Relaxed structures from a DFT study of these cases:
- tetrakis(dimethylamido)hafnium adsorbed on a full inhibitor layer of (dimethylamino)trimethylsilane (bound by SiMe3(NMe2) + H* → SiC3H9* + C2H7N; 2.8 per nm²) on hydroxylated wurtzite ZnO(0001), with 5.6 bridging OH per nm²
- the reaction Hf(NMe2)4 → Hf(NMe2)3* + NMe2* (Hf(NMe2)4 = tetrakis(dimethylamido)hafnium) at a full inhibitor layer of (dimethylamino)trimethylsilane (bound by SiMe3(NMe2) + H* → SiC3H9* + C2H7N; 2.8 per nm²) on hydroxylated wurtzite ZnO(0001), with 5.6 bridging OH per nm²
- the reaction O-H* + Hf(NMe2)4 → O-Hf(NMe2)3* + HNMe2 (Hf(NMe2)4 = tetrakis(dimethylamido)hafnium) at a full inhibitor layer of (dimethylamino)trimethylsilane (bound by SiMe3(NMe2) + H* → SiC3H9* + C2H7N; 2.8 per nm²) on hydroxylated wurtzite ZnO(0001), with 5.6 bridging OH per nm²
- the reaction O-[C3H9Si]* + Hf(NMe2)4 → O-Hf(NMe2)3* + [C3H9Si]NMe2 (Hf(NMe2)4 = tetrakis(dimethylamido)hafnium) at a full inhibitor layer of (dimethylamino)trimethylsilane (bound by SiMe3(NMe2) + H* → SiC3H9* + C2H7N; 2.8 per nm²) on hydroxylated wurtzite ZnO(0001), with 5.6 bridging OH per nm²
- tetrakis(dimethylamido)hafnium adsorbed on a full inhibitor layer of (dimethylamino)trimethylsilane (bound by SiMe3(NMe2) + H* → SiC3H9* + C2H7N; 2.8 per nm²), less one molecule per cell, on hydroxylated wurtzite ZnO(0001), with 5.6 bridging OH per nm²
- the reaction O-H* + Hf(NMe2)4 → O-Hf(NMe2)3* + HNMe2 (Hf(NMe2)4 = tetrakis(dimethylamido)hafnium) at a full inhibitor layer of (dimethylamino)trimethylsilane (bound by SiMe3(NMe2) + H* → SiC3H9* + C2H7N; 2.8 per nm²), less one molecule per cell, on hydroxylated wurtzite ZnO(0001), with 5.6 bridging OH per nm²
- the reaction O-[C3H9Si]* + Hf(NMe2)4 → O-Hf(NMe2)3* + [C3H9Si]NMe2 (Hf(NMe2)4 = tetrakis(dimethylamido)hafnium) at a full inhibitor layer of (dimethylamino)trimethylsilane (bound by SiMe3(NMe2) + H* → SiC3H9* + C2H7N; 2.8 per nm²), less one molecule per cell, on hydroxylated wurtzite ZnO(0001), with 5.6 bridging OH per nm²
- the reaction Hf(NMe2)4 → Hf(NMe2)3* + NMe2* (Hf(NMe2)4 = tetrakis(dimethylamido)hafnium) at a full inhibitor layer of (dimethylamino)trimethylsilane (bound by SiMe3(NMe2) + H* → SiC3H9* + C2H7N; 2.8 per nm²), less one molecule per cell, on hydroxylated wurtzite ZnO(0001), with 5.6 bridging OH per nm²

They can include metastable forms and reference structures, such as a clean host or a free molecule. Learned potentials proposed many of the starting structures, and made any amorphous part.

A slab (C15H57HfN3O72Si3Zn64), relaxed in r2SCAN+rVV10 with the first 72 atoms held:
215
Lattice="12.9027 0 0 -6.4513 11.174 0 0 0 30" pbc="T T F"
H -0.041 1.796 6
H 6.411 1.796 6
H -1.653 4.59 6
H 4.798 4.59 6
H -3.266 7.383 6
H 3.185 7.383 6
H -4.879 10.177 6
H 1.572 10.177 6
O -0.044 1.796 6.964
O 3.194 1.811 6.997
O 6.407 1.796 6.964
O 9.645 1.811 6.997
O -1.657 4.589 6.964
O 1.581 4.605 6.997
O 4.794 4.589 6.964
O 8.033 4.605 6.997
O -3.27 7.383 6.964
O -0.032 7.398 6.997
O 3.182 7.383 6.964
O 6.42 7.398 6.997
O -4.883 10.176 6.964
O -1.644 10.192 6.997
O 1.569 10.176 6.964
O 4.807 10.192 6.997
Zn 4.696 0.817 7.592
Zn 11.148 0.817 7.592
Zn 1.662 0.919 7.625
Zn 8.113 0.919 7.625
Zn 3.084 3.61 7.592
Zn 9.535 3.61 7.592
Zn 0.049 3.712 7.625
Zn 6.5 3.712 7.625
Zn 1.471 6.404 7.592
Zn 7.922 6.404 7.592
Zn -1.564 6.506 7.625
Zn 4.887 6.506 7.625
Zn -0.142 9.197 7.592
Zn 6.309 9.197 7.592
Zn -3.177 9.299 7.625
Zn 3.275 9.299 7.625
O 1.54 0.836 9.559
O 7.991 0.836 9.559
O 4.808 0.884 9.586
O 11.26 0.884 9.586
O -0.073 3.629 9.559
O 6.379 3.629 9.559
O 3.196 3.677 9.586
O 9.647 3.677 9.586
O -1.686 6.423 9.559
O 4.766 6.423 9.559
O 1.583 6.471 9.586
O 8.034 6.471 9.586
O -3.298 9.216 9.559
O 3.153 9.216 9.559
O -0.03 9.264 9.586
O 6.421 9.264 9.586
Zn 3.163 1.796 10.166
Zn 9.615 1.796 10.166
Zn 1.551 4.59 10.166
Zn 8.002 4.59 10.166
Zn -0.062 7.383 10.166
Zn 6.389 7.383 10.166
Zn -1.675 10.177 10.166
Zn 4.776 10.177 10.166
Zn -0.034 1.787 10.272
Zn 6.417 1.787 10.272
Zn -1.647 4.58 10.272
Zn 4.804 4.58 10.272
Zn -3.26 7.374 10.272
Zn 3.191 7.374 10.272
Zn -4.873 10.168 10.272
Zn 1.578 10.168 10.272
O 3.154 1.767 12.144
O 9.618 1.787 12.139
O 1.532 4.547 12.118
O 7.946 4.538 12.134
O -0.078 7.33 12.141
O 6.374 7.366 12.11
O -1.697 10.182 12.146
O -0.055 1.788 12.216
O 6.431 1.818 12.213
O 4.823 4.602 12.237
O -3.265 7.432 12.231
O 3.175 7.383 12.236
O -4.86 10.143 12.197
O 1.609 10.114 12.195
O 4.733 10.201 12.167
O -1.661 4.625 12.26
Zn 9.573 3.649 12.738
Zn 3.164 3.657 12.716
Zn 7.994 6.422 12.693
Zn -0.064 9.224 12.686
Zn 6.369 9.24 12.698
Zn 1.544 0.822 12.825
Zn 8.026 0.812 12.794
Zn 4.807 0.875 12.771
Zn 1.549 6.399 12.785
Zn 11.216 0.884 12.863
Zn -0.023 3.637 12.884
Zn -1.681 6.51 12.903
Zn 4.804 6.48 12.887
Zn 6.392 3.638 12.988
Zn 3.2 9.228 12.978
Zn -3.264 9.285 12.96
O 8.014 6.344 14.605
O -0.112 9.173 14.609
O 6.358 9.211 14.616
O 8.058 0.671 14.706
O 4.839 0.963 14.735
O 3.187 3.61 14.666
O 9.589 3.683 14.713
O 1.487 6.263 14.717
O 1.588 0.734 14.77
O 11.207 0.991 14.845
O -0.098 3.634 14.85
O 4.852 6.545 14.858
O 6.329 3.611 15.004
O -1.746 6.542 14.983
O 3.24 9.209 14.981
O -3.226 9.344 14.964
Zn 3.142 1.76 15.089
Zn -1.698 4.619 15.073
Zn 9.514 1.813 15.333
Zn 0.031 7.384 15.321
Zn 6.529 7.412 15.338
Zn -1.541 10.276 15.341
Zn 4.668 4.665 15.384
Zn 4.879 10.251 15.355
Zn 7.994 4.569 15.493
Zn -3.499 7.424 15.482
Zn 1.45 10.013 15.525
Zn 0.065 1.708 15.645
Zn 6.585 1.66 15.617
Zn 1.618 4.417 15.606
Zn 3.024 7.26 15.562
Zn -5.029 10.034 15.598
O 3.167 5.459 16.649
O -0.129 11.02 16.653
O 6.35 10.966 16.665
O 7.884 8.034 16.76
O 1.345 8.189 16.76
O 8.318 2.305 16.899
O 1.325 2.754 16.901
O 8.5 5.365 17.224
H 4.39 2.447 17.35
H 6.105 4.489 17.362
H 3.768 0.789 17.469
H 4.046 11.17 17.513
H 3.282 5.442 17.602
H 6.314 10.833 17.617
H -0.188 10.969 17.61
H 0.299 5.5 17.676
H 11.322 2.693 17.796
H 8.716 4.593 17.759
H -1.13 6.546 17.812
H 2.4 10.56 17.753
C 3.799 1.765 17.971
C 9.614 0.056 18.158
H 5.438 8.839 18.213
Si 9.028 1.835 18.292
Si 2.044 2.365 18.315
C -0.156 6.311 18.259
Si 0.984 7.808 18.316
C 5.792 4.506 18.411
H 4.692 4.494 18.452
Hf 7.78 7.024 18.534
C 10.581 2.86 18.589
H 10.408 3.939 18.645
H 6.107 3.545 18.842
H 3.353 7.037 18.817
H -0.803 9.524 18.822
H 4.362 1.616 18.898
H -5.013 11.146 18.867
H 2.285 4.764 19.099
N 6.333 5.642 19.106
H 3.461 10.828 19.131
C 5.683 9.114 19.248
C 0.174 9.243 19.219
H 0.84 10.109 19.191
C 1.232 0.971 19.261
H 0.15 1.11 19.325
H -0.36 5.898 19.251
H 5.659 10.216 19.317
C 2.504 7.467 19.353
H -2.82 8.722 19.386
H 11.058 2.57 19.53
C 2.04 3.794 19.527
H 6.962 1.465 19.649
N 6.944 8.568 19.669
C 7.921 1.969 19.795
N -3.57 6.819 19.846
H 2.853 8.414 19.772
H 4.857 8.758 19.883
H 1.039 3.887 19.96
H -1.613 7.576 19.997
H 7.713 3.006 20.064
C -2.653 7.9 20.092
H 2.267 6.813 20.196
H 1.612 0.987 20.288
H 2.737 3.606 20.348
H 0.033 8.996 20.275
C 5.766 5.691 20.442
H 4.67 5.806 20.425
H 8.795 4.945 20.616
H 8.412 1.498 20.652
H -2.382 5.322 20.761
C 9.506 5.752 20.802
H 5.975 4.76 20.995
H 6.182 6.518 21.016
C 7.17 8.926 21.05
H -2.764 8.321 21.106
H -5.614 10.013 21.18
H -4.843 8.436 21.44
H 6.319 8.633 21.691
H 9.351 6.102 21.836

A slab (C9H40O72Si3Zn64), relaxed in r2SCAN+rVV10 with the first 72 atoms held:
188
Lattice="12.9027 0 0 -6.4513 11.174 0 0 0 27.5" pbc="T T F"
H -0.041 1.796 6
H 6.411 1.796 6
H -1.653 4.59 6
H 4.798 4.59 6
H -3.266 7.383 6
H 3.185 7.383 6
H -4.879 10.177 6
H 1.572 10.177 6
O -0.044 1.796 6.964
O 3.194 1.811 6.997
O 6.407 1.796 6.964
O 9.645 1.811 6.997
O -1.657 4.589 6.964
O 1.581 4.605 6.997
O 4.794 4.589 6.964
O 8.033 4.605 6.997
O -3.27 7.383 6.964
O -0.032 7.398 6.997
O 3.182 7.383 6.964
O 6.42 7.398 6.997
O -4.883 10.176 6.964
O -1.644 10.192 6.997
O 1.569 10.176 6.964
O 4.807 10.192 6.997
Zn 4.696 0.817 7.592
Zn 11.148 0.817 7.592
Zn 1.662 0.919 7.625
Zn 8.113 0.919 7.625
Zn 3.084 3.61 7.592
Zn 9.535 3.61 7.592
Zn 0.049 3.712 7.625
Zn 6.5 3.712 7.625
Zn 1.471 6.404 7.592
Zn 7.922 6.404 7.592
Zn -1.564 6.506 7.625
Zn 4.887 6.506 7.625
Zn -0.142 9.197 7.592
Zn 6.309 9.197 7.592
Zn -3.177 9.299 7.625
Zn 3.275 9.299 7.625
O 1.54 0.836 9.559
O 7.991 0.836 9.559
O 4.808 0.884 9.586
O 11.26 0.884 9.586
O -0.073 3.629 9.559
O 6.379 3.629 9.559
O 3.196 3.677 9.586
O 9.647 3.677 9.586
O -1.686 6.423 9.559
O 4.766 6.423 9.559
O 1.583 6.471 9.586
O 8.034 6.471 9.586
O -3.298 9.216 9.559
O 3.153 9.216 9.559
O -0.03 9.264 9.586
O 6.421 9.264 9.586
Zn 3.163 1.796 10.166
Zn 9.615 1.796 10.166
Zn 1.551 4.59 10.166
Zn 8.002 4.59 10.166
Zn -0.062 7.383 10.166
Zn 6.389 7.383 10.166
Zn -1.675 10.177 10.166
Zn 4.776 10.177 10.166
Zn -0.034 1.787 10.272
Zn 6.417 1.787 10.272
Zn -1.647 4.58 10.272
Zn 4.804 4.58 10.272
Zn -3.26 7.374 10.272
Zn 3.191 7.374 10.272
Zn -4.873 10.168 10.272
Zn 1.578 10.168 10.272
O 3.125 1.75 12.123
O 9.574 1.781 12.124
O 1.514 4.542 12.126
O 7.944 4.556 12.134
O -0.101 7.337 12.124
O 6.342 7.362 12.121
O -1.712 10.124 12.128
O 4.721 10.15 12.129
O -0.016 1.795 12.231
O 6.422 1.827 12.23
O -1.627 4.592 12.238
O 4.817 4.611 12.235
O -3.24 7.38 12.23
O 3.194 7.408 12.229
O -4.85 10.175 12.227
O 1.587 10.202 12.238
Zn 4.776 0.839 12.667
Zn 11.214 0.859 12.683
Zn 3.165 3.633 12.674
Zn 9.599 3.66 12.689
Zn 1.546 6.428 12.679
Zn 7.987 6.446 12.675
Zn -0.062 9.215 12.681
Zn 6.377 9.244 12.677
Zn 8.011 0.887 12.938
Zn 4.782 6.464 12.942
Zn 1.568 0.843 12.952
Zn -0.042 3.639 12.953
Zn 6.387 3.66 12.98
Zn -1.656 6.442 12.961
Zn -3.275 9.223 12.96
Zn 3.169 9.246 12.963
O 4.774 0.79 14.588
O 11.173 0.864 14.609
O 3.171 3.587 14.601
O 9.561 3.671 14.622
O 1.537 6.375 14.599
O 7.941 6.449 14.595
O -0.053 9.161 14.613
O 6.34 9.256 14.599
O 8.019 0.934 14.939
O 4.782 6.505 14.94
O 1.589 0.839 14.95
O -0.017 3.627 14.971
O 6.366 3.674 15.021
O -1.633 6.433 14.969
O -3.25 9.214 14.967
O 3.156 9.271 14.99
Zn 3.258 1.779 15.3
Zn 9.685 1.868 15.335
Zn 1.652 4.575 15.313
Zn 8.037 4.652 15.334
Zn 6.44 7.451 15.31
Zn -1.582 10.158 15.293
Zn 4.827 10.23 15.326
Zn 0.04 7.363 15.355
Zn -0.19 1.678 15.547
Zn -1.791 4.494 15.51
Zn 4.626 4.546 15.532
Zn 1.418 10.153 15.464
Zn 6.22 1.699 15.582
Zn -3.44 7.277 15.573
Zn 3.003 7.283 15.57
Zn -5.038 10.074 15.579
O -0.181 10.935 16.646
O 3.053 5.328 16.661
O 9.356 5.476 16.695
O 7.772 8.238 16.697
O 6.181 11.025 16.683
O 4.522 2.377 16.82
O 11.007 2.633 16.757
O 1.38 7.961 16.798
H 2.966 5.226 17.612
H 9.187 5.521 17.64
H 7.627 8.253 17.647
H -0.257 10.821 17.597
H 6.041 11.052 17.633
H 2.239 0.397 17.778
H -2.698 10.66 17.76
H 2.071 10.779 18.062
H 0.049 4.5 18.152
H -1.455 5.417 18.192
H -1 8.936 18.232
H 3.48 9.722 18.184
C 3.203 0.271 18.289
Si 4.132 1.91 18.332
Si 11.035 2.946 18.361
H 8.622 3.579 18.39
Si 1.425 8.359 18.376
H 2.09 3.322 18.519
C -0.936 4.559 18.63
C 2.477 9.908 18.587
H 0.077 1.505 19.008
C 9.291 3.015 19.045
C -0.325 8.604 19.026
H 6.38 1.053 19.091
H 8.883 2.003 19.124
C 2.964 3.132 19.149
H 3.287 6.895 19.158
H 11.432 0.661 19.266
C 11.944 1.626 19.338
H 1.721 6.077 19.321
H -3.463 11.073 19.295
C 5.647 1.79 19.429
H 3.453 4.089 19.353
C 2.236 7.035 19.427
H -0.716 7.654 19.402
H 6.162 2.755 19.46
H 2.593 10.184 19.639
H -0.768 4.771 19.69
H -0.385 9.326 19.845
H 9.246 3.46 20.043
H 2.598 2.748 20.105
H -0.931 1.894 20.398
H 5.369 1.533 20.455
H 2.204 7.307 20.486

A slab (C17H64HfN4O72Si3Zn64), relaxed in r2SCAN+rVV10 with the first 72 atoms held:
225
Lattice="12.9027 0 0 -6.4513 11.174 0 0 0 30" pbc="T T F"
H -0.041 1.796 6
H 6.411 1.796 6
H -1.653 4.59 6
H 4.798 4.59 6
H -3.266 7.383 6
H 3.185 7.383 6
H -4.879 10.177 6
H 1.572 10.177 6
O -0.044 1.796 6.964
O 3.194 1.811 6.997
O 6.407 1.796 6.964
O 9.645 1.811 6.997
O -1.657 4.589 6.964
O 1.581 4.605 6.997
O 4.794 4.589 6.964
O 8.033 4.605 6.997
O -3.27 7.383 6.964
O -0.032 7.398 6.997
O 3.182 7.383 6.964
O 6.42 7.398 6.997
O -4.883 10.176 6.964
O -1.644 10.192 6.997
O 1.569 10.176 6.964
O 4.807 10.192 6.997
Zn 4.696 0.817 7.592
Zn 11.148 0.817 7.592
Zn 1.662 0.919 7.625
Zn 8.113 0.919 7.625
Zn 3.084 3.61 7.592
Zn 9.535 3.61 7.592
Zn 0.049 3.712 7.625
Zn 6.5 3.712 7.625
Zn 1.471 6.404 7.592
Zn 7.922 6.404 7.592
Zn -1.564 6.506 7.625
Zn 4.887 6.506 7.625
Zn -0.142 9.197 7.592
Zn 6.309 9.197 7.592
Zn -3.177 9.299 7.625
Zn 3.275 9.299 7.625
O 1.54 0.836 9.559
O 7.991 0.836 9.559
O 4.808 0.884 9.586
O 11.26 0.884 9.586
O -0.073 3.629 9.559
O 6.379 3.629 9.559
O 3.196 3.677 9.586
O 9.647 3.677 9.586
O -1.686 6.423 9.559
O 4.766 6.423 9.559
O 1.583 6.471 9.586
O 8.034 6.471 9.586
O -3.298 9.216 9.559
O 3.153 9.216 9.559
O -0.03 9.264 9.586
O 6.421 9.264 9.586
Zn 3.163 1.796 10.166
Zn 9.615 1.796 10.166
Zn 1.551 4.59 10.166
Zn 8.002 4.59 10.166
Zn -0.062 7.383 10.166
Zn 6.389 7.383 10.166
Zn -1.675 10.177 10.166
Zn 4.776 10.177 10.166
Zn -0.034 1.787 10.272
Zn 6.417 1.787 10.272
Zn -1.647 4.58 10.272
Zn 4.804 4.58 10.272
Zn -3.26 7.374 10.272
Zn 3.191 7.374 10.272
Zn -4.873 10.168 10.272
Zn 1.578 10.168 10.272
O 9.612 1.725 12.129
O 3.094 1.766 12.128
O 1.517 4.582 12.121
O 7.96 4.555 12.138
O -0.125 7.369 12.129
O 4.77 10.115 12.142
O -1.718 10.175 12.123
O 6.45 1.803 12.234
O -1.656 4.631 12.219
O 4.824 4.551 12.217
O -3.247 7.417 12.241
O 3.189 7.365 12.205
O 6.381 7.353 12.18
O -4.873 10.216 12.237
O 1.581 10.182 12.215
O -0.031 1.816 12.254
Zn 9.612 3.62 12.649
Zn 11.24 0.813 12.725
Zn 4.761 0.884 12.675
Zn 3.144 3.641 12.697
Zn 8.045 6.415 12.726
Zn 1.514 6.459 12.692
Zn -0.084 9.249 12.692
Zn 6.415 9.25 12.767
Zn 8.033 0.846 12.945
Zn -0.059 3.697 12.892
Zn 4.761 6.398 12.865
Zn 3.165 9.219 12.887
Zn -3.278 9.279 12.932
Zn 1.56 0.87 12.994
Zn 6.407 3.639 12.977
Zn -1.665 6.463 12.974
O 4.706 0.935 14.597
O 9.616 3.548 14.561
O 3.093 3.655 14.616
O 1.462 6.487 14.62
O -0.132 9.268 14.619
O 11.294 0.715 14.685
O 8.077 6.405 14.702
O 6.488 9.208 14.749
O 3.146 9.166 14.841
O 8.099 0.838 14.938
O -0.064 3.782 14.887
O 4.786 6.387 14.853
O -3.258 9.347 14.921
O 1.514 0.914 15.039
O 6.412 3.644 14.988
O -1.662 6.469 14.989
Zn 6.437 7.321 14.993
Zn 9.766 1.772 15.308
Zn 1.61 4.682 15.314
Zn 4.807 10.058 15.342
Zn -1.609 10.311 15.323
Zn -0.185 1.876 15.373
Zn 3.207 1.876 15.396
Zn 8.106 4.541 15.377
Zn -0.004 7.49 15.361
Zn 6.29 1.716 15.517
Zn -1.865 4.524 15.531
Zn 3.036 7.282 15.503
Zn -3.307 7.465 15.527
Zn 1.439 10.081 15.536
Zn 4.612 4.474 15.614
Zn -4.904 10.158 15.747
O 2.972 5.496 16.647
O -0.258 11.163 16.632
O 11.196 2.529 16.716
O 4.441 2.693 16.82
O 1.375 8.404 16.805
O 9.389 4.829 16.883
H 6.744 6.168 17.046
H 5.147 7.707 17.115
N 4.942 9.792 17.345
O -3.921 7.395 17.356
H -1.38 9.029 17.383
H 9.379 4.101 17.512
H 9.06 6.426 17.486
H 3.516 8.276 17.546
H 6.03 0.01 17.579
H 0.121 4.975 17.602
H 2.886 5.478 17.605
O -5.2 9.828 17.586
H 5.955 9.922 17.568
H 1.178 2.308 17.725
H -1.346 7.311 17.733
C 4.585 8.423 17.717
H 10.855 0.577 17.793
H 3.081 10.588 17.864
H 6.98 4.72 18.017
H 5.41 5.544 18.036
C 6.504 5.715 18.017
C -1.055 8.288 18.124
C 4.137 10.745 18.097
H 2.787 0.466 18.201
Si -1.134 2.894 18.217
H -1.508 5.352 18.2
H 0.364 0.843 18.263
H 6.955 2.138 18.338
C -0.649 4.693 18.331
Si 0.782 8.449 18.344
C 0.439 1.919 18.442
Si 4.45 2.367 18.432
H -2.087 11.027 18.664
C 3.68 0.697 18.788
H 4.811 8.222 18.765
H 1.148 10.944 18.799
Hf 7.932 8.406 18.948
H 2.463 3.764 19.035
H 1.504 6.114 18.966
H -1.684 8.463 19
C 6.206 2.332 19.114
N 6.969 6.555 19.077
H 4.278 10.63 19.177
H -0.239 4.899 19.324
H 0.88 2.056 19.432
C 3.488 3.659 19.397
H 3.97 4.639 19.358
C 1.549 7.107 19.406
C 1.123 10.005 19.352
H 9.887 1.737 19.472
C 10.479 2.649 19.56
H 6.473 3.272 19.595
H 9.782 3.495 19.581
H 2.597 7.346 19.612
H 3.376 0.684 19.84
H -3.19 6.279 19.814
H 6.31 1.544 19.866
H 2.063 9.925 19.902
H 0.325 10.087 20.099
H -5.269 11.026 20.148
N 6.5 9.263 20.286
H 7.547 4.999 20.397
C 6.897 5.891 20.359
H 1.04 7.057 20.373
N -3.429 8.303 20.351
H 10.964 2.631 20.54
H 3.431 3.379 20.454
H -1.752 7.009 20.539
H 12.411 0.117 20.64
H 5.878 5.552 20.612
C -2.856 6.992 20.573
C -6.086 10.598 20.736
H 5.154 7.726 20.763
C 5.448 8.72 21.102
H 4.543 9.358 21.094
H 7.223 6.562 21.158
H -3.424 10.206 21.237
C -2.953 9.229 21.345
H -1.859 9.379 21.279
H -3.136 6.586 21.559
H -5.785 10.617 21.798
H 5.745 8.634 22.163
H -3.159 8.872 22.368

A slab (C9H40O72Si3Zn64), relaxed in r2SCAN+rVV10 with the first 72 atoms held:
188
Lattice="12.9027 0 0 -6.4513 11.174 0 0 0 27.5" pbc="T T F"
H -0.041 1.796 6
H 6.411 1.796 6
H -1.653 4.59 6
H 4.798 4.59 6
H -3.266 7.383 6
H 3.185 7.383 6
H -4.879 10.177 6
H 1.572 10.177 6
O -0.044 1.796 6.964
O 3.194 1.811 6.997
O 6.407 1.796 6.964
O 9.645 1.811 6.997
O -1.657 4.589 6.964
O 1.581 4.605 6.997
O 4.794 4.589 6.964
O 8.033 4.605 6.997
O -3.27 7.383 6.964
O -0.032 7.398 6.997
O 3.182 7.383 6.964
O 6.42 7.398 6.997
O -4.883 10.176 6.964
O -1.644 10.192 6.997
O 1.569 10.176 6.964
O 4.807 10.192 6.997
Zn 4.696 0.817 7.592
Zn 11.148 0.817 7.592
Zn 1.662 0.919 7.625
Zn 8.113 0.919 7.625
Zn 3.084 3.61 7.592
Zn 9.535 3.61 7.592
Zn 0.049 3.712 7.625
Zn 6.5 3.712 7.625
Zn 1.471 6.404 7.592
Zn 7.922 6.404 7.592
Zn -1.564 6.506 7.625
Zn 4.887 6.506 7.625
Zn -0.142 9.197 7.592
Zn 6.309 9.197 7.592
Zn -3.177 9.299 7.625
Zn 3.275 9.299 7.625
O 1.54 0.836 9.559
O 7.991 0.836 9.559
O 4.808 0.884 9.586
O 11.26 0.884 9.586
O -0.073 3.629 9.559
O 6.379 3.629 9.559
O 3.196 3.677 9.586
O 9.647 3.677 9.586
O -1.686 6.423 9.559
O 4.766 6.423 9.559
O 1.583 6.471 9.586
O 8.034 6.471 9.586
O -3.298 9.216 9.559
O 3.153 9.216 9.559
O -0.03 9.264 9.586
O 6.421 9.264 9.586
Zn 3.163 1.796 10.166
Zn 9.615 1.796 10.166
Zn 1.551 4.59 10.166
Zn 8.002 4.59 10.166
Zn -0.062 7.383 10.166
Zn 6.389 7.383 10.166
Zn -1.675 10.177 10.166
Zn 4.776 10.177 10.166
Zn -0.034 1.787 10.272
Zn 6.417 1.787 10.272
Zn -1.647 4.58 10.272
Zn 4.804 4.58 10.272
Zn -3.26 7.374 10.272
Zn 3.191 7.374 10.272
Zn -4.873 10.168 10.272
Zn 1.578 10.168 10.272
O 3.133 1.763 12.124
O 9.593 1.789 12.109
O 7.939 4.56 12.138
O -0.092 7.367 12.144
O 6.362 7.373 12.122
O 4.738 10.135 12.134
O -1.709 10.151 12.122
O -0.05 1.839 12.207
O 6.441 1.823 12.234
O 1.527 4.528 12.163
O -1.622 4.605 12.232
O -3.241 7.384 12.221
O 3.188 7.403 12.229
O -4.844 10.154 12.199
O 1.585 10.157 12.229
O 4.793 4.593 12.273
Zn 4.777 0.844 12.682
Zn 11.223 0.848 12.673
Zn 9.61 3.668 12.677
Zn 1.54 6.425 12.689
Zn 8.001 6.453 12.69
Zn 6.399 9.252 12.73
Zn 1.527 0.834 12.841
Zn 3.15 3.603 12.776
Zn -0.092 9.246 12.759
Zn 8.05 0.843 12.864
Zn 4.796 6.488 12.899
Zn -0.063 3.653 12.993
Zn 6.395 3.655 12.96
Zn -1.661 6.452 12.956
Zn -3.26 9.235 12.966
Zn 3.179 9.246 12.975
O 11.185 0.848 14.591
O 4.814 0.918 14.606
O 9.565 3.665 14.6
O 1.534 6.369 14.627
O 7.956 6.424 14.614
O -0.149 9.276 14.695
O 6.418 9.284 14.651
O 1.442 0.843 14.768
O 8.123 0.842 14.835
O 3.178 3.494 14.761
O -1.633 6.451 14.945
O 4.821 6.55 14.896
O -3.228 9.217 14.92
O -0.07 3.649 15.039
O 3.193 9.261 14.994
O 6.361 3.648 15.084
Zn 3.132 1.595 15.279
Zn 9.704 1.857 15.295
Zn 8.069 4.643 15.343
Zn 0.012 7.431 15.276
Zn 6.499 7.488 15.331
Zn 4.881 10.231 15.328
Zn 6.428 1.651 15.368
Zn 1.635 4.568 15.354
Zn 4.642 4.652 15.388
Zn -0.198 1.681 15.513
Zn 3.014 7.316 15.549
Zn -1.687 10.315 15.51
Zn -1.841 4.519 15.598
Zn -3.415 7.317 15.556
Zn 1.423 10.094 15.563
Zn -4.917 10.157 15.684
O 3.117 5.402 16.663
O 9.459 5.444 16.68
O 7.851 8.221 16.717
O 6.215 11.093 16.706
O -0.075 11.164 16.666
O 3.229 0.188 16.807
O 10.809 2.571 16.846
O 1.348 8.111 16.757
H 6.265 0.029 17.62
H 2.569 3.1 17.63
H 9.363 5.34 17.63
H 3.105 5.364 17.624
H 8.654 0.353 17.68
H 1.038 2.219 17.748
H 7.776 8.141 17.672
H 6.052 11.135 17.652
H 0.589 5.223 17.847
H -0.9 6.18 17.785
H 3.816 10.813 17.834
C 2.016 2.359 18.22
H 8.114 3.343 18.177
C 9.579 0.371 18.269
Si 3.011 0.765 18.316
Si 10.29 2.116 18.323
C 0.054 6.058 18.314
Si 1.043 7.66 18.298
H 5.226 1.902 18.53
H 3.516 7.509 18.589
H -0.925 9.147 18.618
C 8.877 3.192 18.949
H -5.235 10.332 18.948
C 4.622 1.241 19.16
H 1.838 2.799 19.206
C -0.003 8.945 19.172
H 9.323 0.025 19.275
H 9.215 4.174 19.293
H -0.185 5.755 19.339
C 2.652 7.439 19.256
H 0.549 9.884 19.273
H 5.226 0.369 19.425
C -4.294 10.666 19.393
H -0.482 1.423 19.461
H -3.654 9.785 19.503
C -1.255 2.18 19.611
H -0.76 3.154 19.601
H 8.385 2.713 19.801
H 2.704 6.474 19.768
H 2.772 8.213 20.018
H 4.416 1.778 20.091
H -0.282 8.617 20.178
H -4.507 11.048 20.395
H 11.228 2.027 20.609
